crystal, symmetry, case, functional, remark, result
an isolated pair of neutral Mg and Cu atoms, -, "lowest electronic state found, relative to the separate atoms", scalar-relativistic MP2, not checked against measurements, interatomic potential at 0.45 Å 939.6 eV; interatomic potential at 0.5 Å 690.6 eV; interatomic potential at 0.6 Å 397.3 eV; interatomic potential at 0.7 Å 242.5 eV; interatomic potential at 0.8 Å 147.6 eV; interatomic potential at 0.9 Å 88.65 eV
β-silicon nitride, "P6_3/m, no. 176", "substitutional B impurity at the N site (B_N), 2c Wyckoff site, 3 Si neighbors, mean distance 1.73 Å", DD-RSH-CAM, -, "PL FWHM (300 K, hole capture, initial charge -1) 0.68 eV"